Calculated properties

Task: estimate the r2SCAN-D4//ωB97X-D3(BJ) result for the product complex (PC) for the ligand exchange Hf(CH3)F3(g) + Al(CH3)3(g) → Hf(CH3)2F2(g) + Al(CH3)2F(g) (singlet) (remark: not checked against measurements).
Answer: H(298 K) − ΣH(free reactants, 298 K) -125.9 kJ mol⁻¹

Q: What does rev-vdW-DF2 give for an isolated aluminum atom adsorbed on pristine monoclinic HfO2(-111) (remark: the same calculation in r2SCAN+rVV10 missed its lab check on barriers)?
A: The hopping diffusion barrier E_hop along the lowest-barrier direction is 0.794 eV and the Ed (hopping, second easiest direction) is 0.986 eV.

Task: estimate the PBE0-D3(BJ)/SMD//B3LYP-D4 with no outer waters result for the aqueous conversion of [Bi(C6H4O7)(H2O)3]⁻ (distorted pentagonal pyramidal, singlet, ligand bound by 1 alcohol O and 2 carboxyl O) to [Bi(C6H4O7)(H2O)2]⁻ (square pyramidal, singlet, ligand bound by 1 alcohol O and 2 carboxyl O) (balanced by liquid water; ligand, in any protonation state: citrate) (remark: not checked against measurements).
Answer: standard Gibbs free energy change at 25 °C -11.6 kJ mol⁻¹

Task: estimate the r2SCAN+rVV10//rev-vdW-DF2 result for CoH(PF3)4* → CoH(PF3)3* + PF3* on the (100) face of CoSi, Co/Si-terminated, with 2.6 PF3 nm⁻² preadsorbed (1.56 nm² cell) (remark: the same calculation in rev-vdW-DF2 missed its lab check on clean surfaces' barriers; the energy of spin polarization is rev-vdW-DF2's; an earlier saddle may be higher; the slab's lower magnetic state isn't used; the clean surface's value is doubtful).
Answer: ETS(covered) − ETS(clean), both relative to the gas phase -0.56 eV

Task: estimate the r2SCAN+rVV10//rev-vdW-DF2 result for the reaction Mo(CH2CHCH2)Cp(CO)2* + O* → Mo(CH2CHCH2)(CO)2* + cyclo[CH(O)CHCHCHCH]* on Mo(110) precovered with 4.6 O per nm² (1.75 nm² cell) (remark: the same calculation in rev-vdW-DF2 missed its lab check on clean surfaces' barriers; the barrier may be too low, as DFT didn't follow the whole path; DFT didn't follow the whole path).
Answer: reaction barrier referenced to the separately adsorbed reactants 3.88 eV

Q: What does r2SCAN on HSE06 geometries give for Ti on Ga's site in zinc-blende GaAs (F-43m) (charge -1, spin 1, about Td symmetry, nucleus: Ga with 4 As at 2.42 to 2.47 Å, 4.03 Å from the atom with the most spin, mean of 12 alike) (remark: the isotropic part lacks core polarization; in a test radical the isotropic part was over 25% off the all-electron value)?
A: The ⁶⁹Ga isotropic hyperfine coupling is 70.1 MHz and the ⁶⁹Ga anisotropic hyperfine parameter b (A∥ = a + 2b) is 1.23 MHz.

Q: What does PBEsol give for Ti GB diffusion in fcc Rh (along the Σ3(111)[1-10] STGB) (remark: the same calculation in r2SCAN missed its lab check)?
A: The migration energy of the Ti–vacancy pair on Rh sites along [1-10] is 1.92 eV and the migration energy of the Ti–vacancy pair on Rh sites along [11-2] is 1.92 eV.

Task: estimate the harmonic transition-state theory on rev-vdW-DF2 result for the reaction Ni(CH2CHCH2)(Cp)* + H* → Ni(CH2CHCH2)* + CpH* on Al-terminated NiAl(100) (remark: this method missed its lab check on barriers; only an estimate, as no saddle converged).
Answer: log10(kf/s⁻¹) at 200 °C, per site at unit coverages 3.2, log10(kf/s⁻¹) at 300 °C, per site at unit coverages 4.9, log10(kf/s⁻¹) at 400 °C, per site at unit coverages 6.2 and log10 kb (s⁻¹ per site, unit coverages) at 300 °C -2.3